Calculated properties

When La2MnC4 (space group Ibam) is calculated with r²SCAN, the plasma energy is 1.68 eV, the rms Fermi velocity ⟨v_F²⟩^(1/2) is 2.06 ×10⁵ m/s, the product of electrical resistivity ρ and carrier mean free path λ is 38.3 ×10⁻¹⁶ Ω m², the ħω_p,min is 1.45 eV, the maximum Drude plasma frequency is 2.05 eV and the ρ × λ (best axis) is 27.4 ×10⁻¹⁶ Ω m².